| compound | symmetry | case | functional | remark | result |
|---|---|---|---|---|---|
| ordered TiW₀.₅Mo₀.₅Te₄ | Pmm2 | Cr-for-Mo substitution (Cr_Mo), 1/4 substitution | DFT-HSE06 | doubtful: it includes the strain energy of another functional's geometry | substitution energy -0.56 eV |
| V15Mn | Cmmm | - | r²SCAN-L | - | density of states within about 0.4 eV of the Fermi level 1.510 states/eV per atom |
| niobium molybdenum silicide (Nb₂Mo₃Si₁₀) | Fmmm | - | DFT-PBEsol | - | volume 13.7 Å³/atom |
| Cd8SeTe7 | Fmm2 | - | OFR2 | - | computed widest gap near the Fermi level 0.795 eV; computed gap between filled and empty levels 0.795 eV |
| rubidium lithium dysprosium bromide (Rb₂LiDyBr₆) | P4/mmm | - | DFT-r2SCAN | doubtful: it includes the strain energy of another functional's geometry | energy of formation -2.10 eV/atom |
| TlNbOF₄ | C2 | Zr-for-Nb substitution (Zr_Nb), 1/4 substitution | PET-OMat-S (machine-learned potential) | - | substitution energy -0.60 eV |
| ordered In₀.₅Ga₀.₅P₀.₃₇₅As₀.₆₂₅ | P3m1 | Sn-for-P substitution (Sn_P) (next to 3 Ga and 1 In), 1/9 substitution | SevenNet-l3i5 (machine-learned potential) | - | substitution energy 0.57 eV |
| Ti-Ru compound Ti₃Ru | Cmcm | (010)-oriented surface, 4.4 Å thick film | r²SCAN+rVV10+SOC | - | density of states within about 0.2 eV of the Fermi level 1.254 states/eV per atom |
| CsTiSeS₂ | P1̄ | (110)-oriented surface, 3.4 Å thick film | DFT (LDA) | - | ionization energy 3.37 eV |
| Pd₂SbTe₃ | P3̄ | Bi-for-Sb substitution (Bi_Sb), 1/6 substitution | BLYP | - | density of states within about 0.4 eV of the Fermi level 0.483 states/eV per atom |
| CaNiPN | P4/nmm | - | r²SCAN+rVV10 | - | energy of formation -1.14 eV/atom |
| BaLa2SnO6 | P21/c | - | RS-DDH | - | computed widest gap near the Fermi level 5.756 eV; computed gap between filled and empty levels 5.756 eV |